crystal	space group	system	theory	work function [eV]	experiment
Ti₆CO₃N₂	#12	(0 0 1) face, N-terminated, with Ti, O, Ti and N beneath	r2SCAN	3.5	-
CaAs	P-62m	(10-10) surface, ending in Ca over 2 As, Ca and Ca2As2	r2SCAN+rVV10	3.1	-
TbCrO4	I41/amd	(110) surface, ending in 2 O over TbCr, pattern: 2 of 2 that end so	r2SCAN	5.0	-
BaMgInAl₂	#44	(0 1 3) face, Al-terminated, with In beneath	r2SCAN	3.8	-
Y₅Mg₁₃Cu₅	#63	(0 0 1) face, terminated by a half layer of Mg, with Mg and Mg beneath	r2SCAN	3.4	-
Hf4ZrN5	I4/m	(110) surface, ending in ZrN over HfN	r2SCAN	2.5	-
Ca₂AgSi₃	#69	(1 1 1) face, AgSi-terminated, with 2 Ca beneath	r2SCAN	3.4	-
ScGe2	Cmcm	(010) surface, ending in half a plane of Ge over Sc	r2SCAN	4.9	-
Sr₂YbReO₆	#225	(3 1 1) face, terminated by Sr (out of SrO₂), with O, Yb, O, SrO₂ and Re beneath	r2SCAN	2.2	-
ScSnO₂	#166	(01-12) face, O-terminated, with ScSn beneath	r2SCAN	3.8	-
V₅Mo₂	#12	(0 0 1) face, terminated by a half layer of V, with V, Mo, V, V and Mo beneath	r2SCAN	3.9	-
NiGaGe	#216	(1 1 1) face, Ge-terminated, with Ni beneath	r2SCAN	4.9	-
TmPd₂Si₂	#139	(1 0 1) face, Pd-terminated, with Si beneath	r2SCAN	4.9	-
Y₅Al	#123	(1 0 1) face, YAl-terminated, with Y beneath	r2SCAN	3.4	-
YB₁₂	#225	(1 1 1) face, terminated by 6 B, with 3 B beneath	r2SCAN	6.2	YB12 (Fm-3m): work function = 4.59 eV (298 K)
YNiAl4Ge2	R-3m	(10-11) surface, ending in Al over Ge	r2SCAN	4.8	-
Ta₆VPt	#200	(1 1 0) face, VPt-terminated, with 2 Ta beneath	r2SCAN	4.2	-
LaPdIn	#189	(11-21) face, PdIn-terminated, with La beneath	r2SCAN	3.7	-
ThCr2Si2-type SrPd₂Sb₂	-	(1 0 3) face, Pd-terminated, with Sb beneath	r2SCAN	3.9	-
Sc₄AsS₂	#63	(0 0 1) face, Sc-terminated, with S, Sc and S beneath	r2SCAN	3.1	-
1T-ZrTe₂	#164	(0001) face, Te-terminated, with Zr beneath	r2SCAN+rVV10	5.0	-
Cu₂BS₃	#9	(1 1 0) face, CuS-terminated, with CuS and S beneath	r2SCAN	5.4	-
DyZn₅	#191	(10-11) face, terminated by a half layer of Zn, with Zn and DyZn₂ beneath	r2SCAN	4.3	-
Ba₂PdGa₁₀	#139	(1 0 0) face, Ba₂PdGa₁₀-terminated, with Ba₂PdGa₁₀ beneath	r2SCAN	3.7	-
Pt₂NiGe	#69	(1 1 1) face, Pt-terminated, with PtGe beneath	r2SCAN	5.2	-
SrPd₂P₂	#139	(1 0 1) face, terminated by a half layer of Sr, with Pd beneath	r2SCAN	2.2	-
HgIn₄As₄Se	#160	(0001) face, As-terminated, with In, As, In, As, In and As beneath	r2SCAN+rVV10	5.6	-
L12 VIr₃	-	(1 0 0) face, terminated by 2 Ir, with VIr beneath	r2SCAN	5.1	-
FeNiP	#189	(0001) face, Ni₃P₂-terminated, with Fe₃P beneath	r2SCAN	5.0	-
VIrGe	#216	(3 1 1) face, terminated by a half layer of Ir, with V beneath	r2SCAN	3.9	-
BaSr₂Ga₄	#71	(0 1 1) face, Ba-terminated, with Sr beneath	r2SCAN	2.2	-
Ca₁₃Rh₂	#2	(1 0 -3) face, terminated by Ca (out of Ca₁₃Rh₂), with Ca₁₂Rh₂ (out of Ca₁₃Rh₂) and Ca₁₃Rh₂ beneath	r2SCAN	2.8	-